crystal, space group, case, theory, remark, result, experiment
intermetallic WPt2, Immm, -2.25% uniaxial strain along [100], r2SCAN meta-GGA, -, frequency of the lowest Γ-point optical mode (negative values denote imaginary frequencies) 109.4 cm^-1, -
intermetallic SrCaNiGa, R3m, -, r2SCAN meta-GGA, -, calculated VBM–CBM gap 0.00 eV, -
ditungsten nitride, P63/mmc, -0.8% biaxial strain in the (0001) plane, BLYP, -, mean atomic volume 12.6 A^3/atom, -
potassium hexafluorotantalate, R-3, -, HSE06 hybrid DFT, doubtful, electron band mass 7.34 m₀, -
CdMgSeTe2Zn, C2, -, HSE06 hybrid DFT, -, electron band mass 0.14 m₀, -
Hg4STe3, P3m1, -, PET-OMat-S (machine-learned potential), -, bulk modulus 36 GPa, -
S2Sb, C2/m, +1% biaxial strain in the (001) plane, DFT-LDA, -, elastic strain energy 1.206 meV per atom; average in-plane stress (tensile positive) 0.861 GPa, -
titanium tin indium oxide TiSn5In2O2, I4/mmm, -, DFT (PBEsol), -, DOS within ~0.4 eV of E_F 0.551 states/eV per atom; isotropic shear modulus μ (Hill approximation) 8.49 GPa; Young's modulus (Voigt–Reuss–Hill average) 24.30 GPa; highest Γ-point phonon frequency of the simulation cell 603.2 cm^-1; Hill-averaged Poisson ratio 0.432; v_L (polycrystal) 3.250 km/s, -
Ca2InSn, P4/mmm, -, HSE06 hybrid DFT, -, heat of formation -0.56 eV/atom, -
WAu3, Pmmm, on the lattice of WPt3, r2SCAN meta-GGA, without LO-TO splitting, highest-frequency Γ mode without LO–TO splitting 202 cm^-1, -
4H-germanium, -, "+3.6% biaxial strain in the (11-20) plane, other dimensions held", GFN1-xTB (tight binding), without LO-TO splitting, highest-frequency Γ mode without LO–TO splitting 207 cm^-1, "unstrained Ge (diamond type, Fd-3m): highest zone-centre phonon = 301 cm⁻¹ (Raman scattering)"
Al3GaS3Se3, R3, -, DFT (PBEsol), -, heat of formation -0.83 eV/atom, -
CdGeAsP, I212121, -, DFT-LDA, -, mean atomic volume 23.1 A^3/atom, -
yttrium aluminum nitride Y2AlN3, Immm, "+2.4% biaxial strain in the (010) plane, other dimensions held", DFT (PBEsol), without LO-TO splitting, highest-frequency Γ mode without LO–TO splitting 540 cm^-1, -
intermetallic Sc3Ti2GaCo6, Immm, -, vdW-DF-C09, doubtful: it includes the strain energy of another functional's geometry, heat of formation -0.42 eV/atom, -
intermetallic CaNb2Ru3, P4/mmm, -, PET-OMat-S (machine-learned potential), -, isotropic shear modulus μ (Hill approximation) 66.81 GPa; Young's modulus (Voigt–Reuss–Hill average) 174.8 GPa; C11 277.0 GPa; C12 105.8 GPa; C13 91.60 GPa; C33 243.1 GPa, -